Computed values

Calculations on rhombohedral CdInAsS [#160] with derived from AMSET without the carriers' screening of phonons (r2SCAN's bands fitted to HSE06's, with spin-orbit coupling), and from the phonons' Boltzmann equation (r2SCAN+rVV10) yield a peak p-type ZT at 600 K with the lattice thermal conductivity scaled from 300 K of 0.095.

With derived from AMSET without the carriers' screening of phonons (r2SCAN's bands fitted to HSE06's, with spin-orbit coupling), and from the phonons' Boltzmann equation (r2SCAN+rVV10), we obtain for Cd3Te2S [P3m1] a peak p-type ZT at 600 K with the lattice thermal conductivity scaled from 300 K of 0.2.

Calculations on B3 beryllium selenide with derived from AMSET without the carriers' screening of phonons (r2SCAN's bands fitted to HSE06's, with spin-orbit coupling), and from the phonons' Boltzmann equation (r2SCAN+rVV10) yield a peak p-type ZT at 600 K with the lattice thermal conductivity scaled from 300 K of 0.0182.

With derived from AMSET without the carriers' screening of phonons (r2SCAN's bands fitted to HSE06's, with spin-orbit coupling), and from the phonons' Boltzmann equation (r2SCAN+rVV10), we obtain for rhombohedral ordered Ga0.5Al0.5Sb [#160] a peak p-type ZT at 600 K with the lattice thermal conductivity scaled from 300 K of 0.137.